Simulation summary

With r2SCAN on HSE06 geometries, we obtain for a vanadium substitutional on silicon in 4H-silicon carbide (4H polytype, charge 0, spin 1/2, on the quasi-cubic site of Si, about Cs symmetry, nucleus: V with 4 C at 1.95 to 1.99 Å, part of the defect and with the most spin) an integrated spin magnetization in the atom's Voronoi volume of 0.975 electrons. Calculations on Au on Si's site next to Se on Si's site in diamond cubic Si [Fd-3m] (charge +1, spin 1, about C3v symmetry, nucleus: Si with 4 Si at 2.34 to 2.36 Å, 3.86 Å from the atom with the most spin, mean of 6 alike) with hybrid DFT (HSE06) (remark: the ground state is unsure) yield an integrated spin magnetization in the atom's Voronoi volume of 0.042 electrons, a PAW-sphere s spin population of the atom of 0.002 electrons, a site-projected net spin of p character (PAW sphere) of 0.011 electrons and an integrated d spin density inside the atomic PAW sphere of 0.004 electrons. Calculations on a rhenium substitutional on silicon in zinc-blende Si0.5Ge0.5 [F-43m, cubic] (an ordered alloy, charge +1, spin 1, about Td symmetry, nucleus: Si with 4 Ge at 2.40 Å, 7.85 Å from the atom with the most spin, mean of 12 alike) with PBEsol on HSE06 geometries (remark: another electronic state than HSE06's; not a gapped ground state in this method) yield an integrated spin magnetization in the atom's Voronoi volume of 0.005 electrons. Calculations on an yttrium–hydrogen defect pair (Y_Hf–H_i) in ordered Hf0.5Zr0.5O2 [Pc, monoclinic] (polar orthorhombic phase, Hf and Zr in alternate (001) planes, charge +1, spin 1/2, about C1 symmetry, nucleus: Y with 8 O at 2.14 to 3.06 Å and 1 H at 2.74 Å, part of the defect, 2.38 Å from the atom with the most spin) with hybrid DFT (HSE06) yield an integrated spin magnetization in the atom's Voronoi volume of -0.001 electrons and an integrated d spin density inside the atomic PAW sphere of -0.002 electrons. With DD-PBE0 on HSE06 geometries, we obtain for a lanthanum substitutional on hafnium in baddeleyite-type hafnia (charge +2, spin 3/2, about C1 symmetry, nucleus: Hf with 7 O at 2.00 to 2.31 Å, 7.45 Å from the atom with the most spin) (remark: a lower, rearranged state exists) an integrated spin magnetization in the atom's Voronoi volume of -0.013 electrons. With hybrid DFT (HSE06), we obtain for interstitial Au in wurtzite GaN [P63mc] (charge +2, spin 1/2, about Cs symmetry, nucleus: Ga with 4 N at 1.90 to 2.01 Å and 1 Ga at 2.73 Å, 5.69 Å from the atom with the most spin) an integrated spin magnetization in the atom's Voronoi volume of 0.000 electrons and a site-projected net spin of p character (PAW sphere) of -0.001 electrons. Calculations on a chlorine–strontium defect pair (Cl_O–Sr_Zr) in monoclinic zirconium dioxide [P21/c, monoclinic] (charge -2, spin 1/2, on the O site with 3 Zr at a mean 2.09 Å, about C1 symmetry, nucleus: Zr with 6 O at 2.03 to 2.30 Å and 1 Cl at 2.49 Å, with the most spin) with PBEsol on HSE06 geometries yield an integrated spin magnetization in the atom's Voronoi volume of 0.309 electrons. Calculations on Si on In's site next to a vacancy of In in zinc-blende InP [F-43m] (charge -1, spin 1/2, about C1 symmetry, nucleus: In with 4 P at 2.55 to 2.57 Å, 2.56 Å from the atom with the most spin) with hybrid DFT (HSE06) yield an integrated spin magnetization in the atom's Voronoi volume of 0.004 electrons, a PAW-sphere s spin population of the atom of -0.004 electrons, a site-projected net spin of p character (PAW sphere) of -0.005 electrons and an integrated d spin density inside the atomic PAW sphere of 0.009 electrons.